Calculated properties

Zn11Pr (I41/amd, #141) / r2SCAN meta-GGA / imaginary part of the interband dielectric function at 0.5 eV 64 / imaginary part of the interband dielectric function at 0.75 eV 54 / imaginary part of the interband dielectric function at 1 eV 40 / imaginary part of the interband dielectric function at 1.25 eV 37 / imaginary part of the interband dielectric function at 1.5 eV 43 / imaginary part of the interband dielectric function at 2 eV 46
Ga4PdNiY2 (Amm2, #38) / r2SCAN meta-GGA / imaginary part of the interband dielectric function at 0.5 eV 40 / imaginary part of the interband dielectric function at 0.75 eV 27 / imaginary part of the interband dielectric function at 1 eV 22 / imaginary part of the interband dielectric function at 1.25 eV 30 / imaginary part of the interband dielectric function at 1.5 eV 26 / imaginary part of the interband dielectric function at 2 eV 19
Sc4HfAl3 (P4/mmm) / r2SCAN meta-GGA / imaginary part of the interband dielectric function at 0.5 eV 50 / imaginary part of the interband dielectric function at 0.75 eV 28 / imaginary part of the interband dielectric function at 1 eV 29 / imaginary part of the interband dielectric function at 1.25 eV 29 / imaginary part of the interband dielectric function at 1.5 eV 32 / imaginary part of the interband dielectric function at 2 eV 23
Ag3SrBa2O6 (P4/mmm, #123) / r2SCAN meta-GGA / imaginary part of the interband dielectric function at 3 eV 1.4 / imaginary part of the interband dielectric function at 5 eV 2.1
LaAgAsO (P4/nmm) / r2SCAN meta-GGA / imaginary part of the interband dielectric function at 3 eV 5.8 / imaginary part of the interband dielectric function at 5 eV 6.1
V2CrCo3Ga2 (Pn-3m) / r2SCAN meta-GGA / imaginary part of the interband dielectric function at 0.5 eV 49 / imaginary part of the interband dielectric function at 0.75 eV 22 / imaginary part of the interband dielectric function at 1 eV 16 / imaginary part of the interband dielectric function at 1.25 eV 17 / imaginary part of the interband dielectric function at 1.5 eV 20 / imaginary part of the interband dielectric function at 2 eV 31
Zn4Y2CaSi4 (Immm, #71) / r2SCAN meta-GGA / imaginary part of the interband dielectric function at 3 eV 17 / imaginary part of the interband dielectric function at 5 eV 9.1
Al3NiMo12 (Pmmm, #47) / r2SCAN meta-GGA / imaginary part of the interband dielectric function at 3 eV 25 / imaginary part of the interband dielectric function at 5 eV 14
Pt9LaSr2 (R-3m, #166) / r2SCAN meta-GGA / imaginary part of the interband dielectric function at 0.5 eV 65 / imaginary part of the interband dielectric function at 0.75 eV 43 / imaginary part of the interband dielectric function at 1 eV 35 / imaginary part of the interband dielectric function at 1.25 eV 39 / imaginary part of the interband dielectric function at 1.5 eV 37 / imaginary part of the interband dielectric function at 2 eV 22
PtLaGe (P-6m2, #187) / r2SCAN meta-GGA / imaginary part of the interband dielectric function at 3 eV 11 / imaginary part of the interband dielectric function at 5 eV 8.7
Nb2Pd2Pt (Immm) / r2SCAN meta-GGA / imaginary part of the interband dielectric function at 0.5 eV 41 / imaginary part of the interband dielectric function at 0.75 eV 45 / imaginary part of the interband dielectric function at 1 eV 44 / imaginary part of the interband dielectric function at 1.25 eV 34 / imaginary part of the interband dielectric function at 1.5 eV 26 / imaginary part of the interband dielectric function at 2 eV 21
AlCr2Se4 (Fd-3m) / r2SCAN meta-GGA / imaginary part of the interband dielectric function at 3 eV 3.4 / imaginary part of the interband dielectric function at 5 eV 9.0